Simulation summary

compound	space group	system	method	remark	result
AlScLa2O6	P4/mmm	-	PET-OMat-S (machine-learned potential)	-	lowest Γ-point phonon frequency excluding acoustic modes (imaginary reported as negative) -107.9 cm^-1
SnCd3S2Se2	P3m1	-	PBE	-	density 4.766 g/cc; avg. NN distance r_NN 2.640 Å; a-axis lattice constant 4.272 Å; cell parameter along the c axis 14.95 Å; average nearest-neighbor distance at the 4-coordinate Sn site 2.930 Å
Si4Ge3C	P-43m	-	PBEsol	-	B_0 95 GPa
AlInScN3	Imm2	-	SevenNet-l3i5 (machine-learned potential)	-	average volume per atom 11.1 Å³/atom
1T-PtSe2	P-3m1	-3% biaxial strain in the (0001) plane, other dimensions held	PBE+D3(BJ)	-	avg. NN distance r_NN 2.496 Å; minimum first-shell distance around Pt 2.496 Å; maximum distance from Pt to its first-shell neighbors 2.496 Å
RuTiSr2O6	I4/m	(110) plane strained biaxially by -3%, remaining dimensions unchanged	PBEsol	-	near-Fermi-level density of states (DOS, window half-width ≈ 0.2 eV) 0.534 states/eV per atom
TaLaO2S2	R-3m	-	PBEsol	-	harmonic average of the effective mass of holes over crystal directions 0.774 m₀
Hf3TiSe8	-	sheet, -0.5% uniaxial strain in its plane, at right angles to a shortest lattice vector	GLLB-SC	-	harmonic average of the effective mass of holes over crystal directions 0.192 m₀
Zn2MgO3	Cm	+2% isotropic strain within the (010) plane	PBE	-	harmonic average of the effective mass of holes over crystal directions 0.682 m₀; elastic strain energy 5.330 meV atom⁻¹; average in-plane stress (tensile positive) 3.682 GPa
TiHfPb2O6	I4mm	-	PBEsol	without LO-TO splitting	highest phonon wavenumber at q = 0 (without LO–TO splitting) 812 cm^-1
NaLiB2O4	C2	-	MACE-MPA-0 (machine-learned potential)	-	arithmetic mean of the Voigt and Reuss shear moduli 83.81 GPa; E_Hill 211.9 GPa; highest zone-center phonon frequency of the computed cell 1031 cm^-1; ΔE relative to the I-4 ordered structure (100% unlike pairs) -0.310 meV atom⁻¹
Ni4GeSi3	Pm	+0.75% uniaxial strain along [001]	PBEsol	-	near-Fermi-level density of states (DOS, window half-width ≈ 0.2 eV) 0.274 states/eV per atom
Cu2PdCo3	P3m1	-	MACE-MPA-0 (machine-learned potential)	-	formation energy per atom 0.11 eV/atom
cubic Ag2O	Pn-3m	-	PBEsol+SOC	-	stiffness matrix element C11 89.43 GPa; stiffness matrix element C12 87.29 GPa; stiffness matrix element C44 -2.33 GPa
HfGe3O8	P2/m	-	PBE	-	harmonic average of the effective mass of holes over crystal directions 1.598 m₀
In2CTe	R3m	+2% isotropic strain within the (0001) plane	PBE+D4	-	lowest Γ-point phonon frequency excluding acoustic modes (imaginary reported as negative) 52.39 cm^-1